{"formula": "Hg4N2ICl", "sg": "P63/mmc", "xc": "SOGGA", "E_f [eV/atom]": 0.14}
{"formula": "Al8RhY2", "sg": "P4/mmm, no. 123", "xc": "r²SCAN+D3(BJ)-ATM", "E_f [eV/atom]": -0.59}
{"formula": "LaYAsSb", "sg": "R3m", "xc": "PET-OMat-S (machine-learned potential)", "E_f [eV/atom]": -1.37}
{"formula": "Ca3Ag2Zn", "sg": "P4/mmm", "xc": "r²SCAN+SOC", "remark": "doubtful: it includes the strain energy of another functional's geometry", "E_f [eV/atom]": -0.26}
{"formula": "InAuHf", "sg": "Cmcm, no. 63", "xc": "rev-vdW-DF2", "remark": "doubtful: it includes the strain energy of another functional's geometry", "E_f [eV/atom]": -0.36}
{"formula": "ZrSr6O8", "sg": "Fm-3m, no. 225", "xc": "r2SCAN meta-GGA", "E_f [eV/atom]": -3.20}
{"formula": "Sc5As4Se", "sg": "I4/m, no. 87", "xc": "r2SCAN meta-GGA", "E_f [eV/atom]": -1.71}
{"formula": "CuAg4Li", "sg": "Amm2, no. 38", "xc": "AM05", "remark": "doubtful: it includes the strain energy of another functional's geometry", "E_f [eV/atom]": 0.01}
{"formula": "ZnZr5", "sg": "P4/mmm, no. 123", "xc": "r²SCAN+SOC", "E_f [eV/atom]": -0.07}
{"formula": "Ga3AlNPAs2", "sg": "Cm, no. 8", "xc": "r2SCAN meta-GGA", "E_f [eV/atom]": -0.47}
{"formula": "NiPt3RhW", "sg": "Cmcm, no. 63", "xc": "DFT (PBEsol)", "E_f [eV/atom]": -0.17}
{"formula": "ZrMoN2", "sg": "P31m", "xc": "DFT (PBEsol)", "E_f [eV/atom]": -1.19}
{"formula": "Ag4BaSb2", "sg": "P4_2/mnm, no. 136", "xc": "MS-B86bl", "remark": "doubtful: it includes the strain energy of another functional's geometry", "E_f [eV/atom]": -0.35}
{"formula": "Au2ZnGeS4", "sg": "Pmn21", "xc": "PET-OMAD-S (machine-learned potential)", "E_f [eV/atom]": -0.25}
{"formula": "Sn6V6Hf", "sg": "P6/mmm, no. 191", "xc": "r2SCAN meta-GGA", "E_f [eV/atom]": -0.19}
{"formula": "Rh3MnSc2", "sg": "Cmmm, no. 65", "xc": "HSE06 hybrid DFT", "remark": "doubtful: it includes the strain energy of another functional's geometry", "E_f [eV/atom]": -1.08}
{"formula": "In2Ir2La", "sg": "I4/mmm, no. 139", "xc": "vdW-DF-cx", "remark": "doubtful: it includes the strain energy of another functional's geometry", "E_f [eV/atom]": -0.36}
{"formula": "ZnRhSc2", "sg": "Fm-3m, no. 225", "xc": "r2SCAN meta-GGA", "E_f [eV/atom]": -0.72}
{"formula": "CrSeBr", "sg": "Pmmn, no. 59", "xc": "r²SCAN-L", "remark": "doubtful: it includes the strain energy of another functional's geometry", "E_f [eV/atom]": -0.90}
{"formula": "Ga2Sn2Bi", "sg": "P4/mbm", "xc": "r²SCAN+SOC", "E_f [eV/atom]": 0.18}
{"formula": "In2Au4BiSb", "sg": "Amm2", "xc": "rMS-RPBEl", "remark": "doubtful: it includes the strain energy of another functional's geometry", "E_f [eV/atom]": -0.15}
{"formula": "Zr2SnSTe4Se", "sg": "Cm, no. 8", "xc": "DFT (PBEsol)", "E_f [eV/atom]": -0.76}
{"formula": "In4MnMgS8", "sg": "R3m, no. 160", "xc": "DFT (PBEsol)", "E_f [eV/atom]": -0.71}
{"formula": "V3CrPt4", "sg": "I4/mmm", "xc": "PET-OMat-S (machine-learned potential)", "E_f [eV/atom]": -0.48}
{"formula": "Tl2WBr6", "sg": "I4/m", "xc": "r2SCAN meta-GGA", "E_f [eV/atom]": -0.83}
{"formula": "Sc2CoRh3Sn2", "sg": "Fmmm", "xc": "MACE-MPA-0 (machine-learned potential)", "E_f [eV/atom]": -0.70}
{"formula": "Sn2S3Te", "sg": "C2/m, no. 12", "xc": "r²SCAN+D3(BJ)", "E_f [eV/atom]": -0.46}
{"formula": "Zn2Au5PdCa8", "sg": "Fmm2, no. 42", "xc": "MACE-MPA-0 (machine-learned potential)", "E_f [eV/atom]": -0.67}
{"formula": "ZnHg2MgS4", "sg": "R3m, no. 160", "xc": "SevenNet-l3i5 (machine-learned potential)", "E_f [eV/atom]": -0.59}
{"formula": "BiInCuCo", "sg": "Pmn2_1, no. 31", "xc": "DFT (PBEsol)", "E_f [eV/atom]": 0.14}
{"formula": "cotunnite PbCl2", "sg": "Pnma", "xc": "HSE06 hybrid DFT", "E_f [eV/atom]": -1.20, "lab value": "formation enthalpy = -359.4 kJ/mol (298 K)"}
{"formula": "RuMo5Nb6", "sg": "Immm, no. 71", "xc": "r2SCAN meta-GGA", "E_f [eV/atom]": -0.19}